Q: What does r2SCAN on HSE06 geometries give for an O vacancy in zircon (ZrSiO4) (charge +1, spin 1/2, about Cs symmetry, nucleus: O with 1 Si at 1.61 Å and 2 Zr at 2.23 to 2.24 Å, 1.61 Å from the atom with the most spin) (remark: this charge is never the stable one; in a test radical the isotropic part was over 25% off the all-electron value)?
A: The isotropic part of the ¹⁷O hyperfine tensor is -52.7 MHz and the axial component of the ¹⁷O hyperfine tensor, (A∥ − A_iso)/2 is -13.8 MHz.

Task: estimate the r2SCAN on HSE06 geometries result for a defect pair of a Nb-for-Hf substitution and a F interstitial in m-hafnium dioxide (charge +1, spin 1/2, about C1 symmetry, nucleus: Nb with 7 O at 1.90 to 2.28 Å, part of the defect, 3.88 Å from the atom with the most spin) (remark: not checked against measurements).
Answer: nuclear quadrupole coupling constant for niobium-93 -73.0 MHz

Task: estimate the r2SCAN+rVV10//rev-vdW-DF2 result for the reaction Ru(dmpd)2* → Ru(dmpd)* + dmpd* on Ru(0001) precovered with 7.5 O per nm² (1.59 nm² cell, dmpd: 2,4-dimethylpentadienyl) (remark: the same calculation in rev-vdW-DF2 missed its lab check on clean surfaces' barriers; the barrier may be far too high, as the path may not begin at the reactant's lowest pose; DFT didn't follow the whole path; the saddle is mainly another motion than the bond's breaking).
Answer: activation energy (Ea) relative to the adsorbed reactant state 0.68 eV

Task: estimate the harmonic transition-state theory on r2SCAN+rVV10//rev-vdW-DF2 result for the reaction N2* → 2 N* on Si-terminated NbSi2(10-12) precovered with 5.9 N per nm² (surface cell area 1.53 nm²) (remark: the same calculation in rev-vdW-DF2 missed its lab check on clean surfaces' barriers; the surface itself rearranges; counts from the reactant's rearranged layer).
Answer: log10 γ (reaction probability per gas-phase collision with the surface, no blocking by the layer, 300 °C) -8.3

Q: What does r²SCAN give for a Ga atom (bonded to 4 O at 1.82 to 1.89 Å) (the 3rd highest in coupling of 4 such) in glassy Ga2O3 (melt-quench model no. 8, without defects) (remark: such values missed their lab check; a learned potential made the glass; the sign means little, as η is near 1)?
A: The ⁷¹Ga QCC (C_Q) is 11.9 MHz and the quadrupolar asymmetry parameter ηQ is 0.90.

Task: estimate the ωB97X-D3(BJ) result for the pre-reaction complex of the gas-phase ligand exchange TiH3Cl + AlH3 → TiH4 + AlH2Cl (singlet state).
Answer: d(Ti–Cl) for the bond broken by the reaction 2.19 Å, titanium-chlorine bond order from Mayer analysis for the bond that the reaction breaks 1.10, d(Al–H) for the bond broken by the reaction 1.69 Å, aluminum-hydrogen bond order from Mayer analysis for the bond that the reaction breaks 0.59, Ti–H distance (bond formed in the reaction) 1.90 Å and bond order (Mayer) of the Ti–H bond formed on going from reactants to products 0.38

Q: What does TASK give for C_O with added H near the a-HfO2/a-InGa3Zn2O8 interface (d_int = 1.9 Å (in a-InGa3Zn2O8, from interface #1)) (remark: one site in one model; a metastable level in HSE06; the passivant doesn't stay bonded at the defect; includes a wider rearrangement of the stack; the same calculation in HSE06 missed its lab check)?
A: The (+2/+1) charge transition level above the VBM of amorphous InGa3Zn2O8 is 1.19 eV.

Q: What does RPBE//rev-vdW-DF2 give for the reaction Ir(EtCp)(cod)* → Ir(cyclo[CCH2CH2CHCHCH2CH2CH])(EtCp)* + H* on Ir(100) (cod: 1,5-cyclooctadiene) (remark: this method puts whole depositions too far uphill; an adsorbate's ring lies on the surface, and has nearly left its metal)?
A: The reaction energy for separately adsorbed reactants and products is -1.75 eV.